DFT results

We ran DD-r2SCAN on a Fe_Si center in 4H-SiC (space group P63mc, #186) (at the h site of Si, total magnetic moment 4 μ_B for q = 0 and 5 μ_B for q = -1) (remark: such values missed their lab check) and found that its emission bandwidth at 0 K for electron capture by a center of charge 0 is 0.37 eV and its emission FWHM at 0 K for hole capture in charge state -1 is 0.35 eV.

When V_O-V_In in bixbyite In2O3 (space group Ia-3, #206) (In site with 6 O ligands, mean bond length 2.19 Å, net spin moment 2 μB when the charge is +3 and 1 μB when it is +2) is calculated with HISS (remark: the same atoms are lower as another defect; such values missed their lab check), the emission bandwidth at 0 K for electron capture by a center of charge +3 is 0.50 eV.

When V_O-V_O in α-Al2O3 (space group R-3c, #167) (total magnetic moment 1 μB for q = -1 and 0 μB for q = -2) is calculated with HISS (remark: such values missed their lab check), the emission FWHM at 0 K for hole capture in charge state -2 is 0.65 eV.

When P_Si-P_Si in β-Si3N4 (total magnetization (μB): 1 for q = +1, 0 for q = 0, metastable minimum for q = 0) is calculated with hybrid DFT (HSE06) (remark: one charge is never the lowest (negative U); such values missed their lab check), the emission bandwidth at 0 K for electron capture by a center of charge +1 is 0.58 eV and the emission FWHM at 0 K for hole capture in charge state 0 is 0.61 eV.

When a F_O center in bixbyite Y2O3 (total magnetization (μB): 1 for q = 0, 0 for q = -1, metastable minimum for q = 0) is calculated with hybrid DFT (HSE06) (remark: it has rearranged away from the named sites; the host also self-traps holes; such values missed their lab check), the emission FWHM at 0 K for hole capture in charge state -1 is 0.47 eV.

We ran DD-r2SCAN on V_Ga-Be_Ga in hexagonal GaN (total magnetic moment 2 μB for q = 0 and 3 μB for q = -1) (remark: the same atoms are lower as another defect; may be a broken-symmetry spin state; the spin is unsure; such values missed their lab check) and found that its emission FWHM at 0 K for hole capture in charge state -1 is 0.40 eV.

When B_Si-Au_Si in diamond cubic Si (space group Fd-3m, #227) (total magnetic moment 1 μB for q = +1 and 2 μB for q = 0) is calculated with hybrid DFT (HSE06) (remark: the spin is unsure; such values missed their lab check), the emission bandwidth at 0 K for electron capture by a center of charge +1 is 0.10 eV and the emission FWHM at 0 K for hole capture in charge state 0 is 0.10 eV.

When H_i-C_O in monoclinic Ga2O3 (O site with 3 Ga ligands, mean bond length 1.91 Å, net spin moment 1 μB when the charge is 0 and 0 μB when it is -1) is calculated with DFT (r2SCAN) (remark: one charge is never the lowest (negative U); the host also self-traps holes; such values missed their lab check), the emission FWHM at 0 K for hole capture in charge state -1 is 0.50 eV.

When a Cr_Ti center in tetragonal SrTiO3 (total magnetic moment 1 μB for q = +1 and 2 μB for q = 0) is calculated with DD-r2SCAN (remark: depends on the cell's size; may include a distortion of the host itself; such values missed their lab check), the emission bandwidth at 0 K for electron capture by a center of charge +1 is 0.54 eV.

We ran DFT (r2SCAN) on S on C's site next to interstitial H in C (space group Fd-3m) (net spin 1 μB at charge 0 and 0 μB at charge -1) (remark: one charge would lose its carrier to a band; such values missed their lab check) and found that its emission FWHM at 0 K for hole capture in charge state -1 is 0.30 eV.

We ran DD-r2SCAN on a Rh_Ga center in cubic GaAs (total magnetic moment 0 μB for q = +2 and 1 μB for q = +1) (remark: such values missed their lab check) and found that its emission bandwidth at 0 K for electron capture by a center of charge +2 is 0.11 eV.

When Si on Hf's site next to a vacancy of O in HfZrO4 (space group Pc) (on the O site with 2 Hf + 1 Zr neighbours at a mean 2.11 Å, net spin 0 μB at charge 0 and 1 μB at charge -1, in a metastable form at charge 0) is calculated with DFT (r2SCAN) (remark: one vibration describes it poorly; the host also self-traps holes; such values missed their lab check), the emission FWHM at 0 K for hole capture in charge state -1 is 0.41 eV.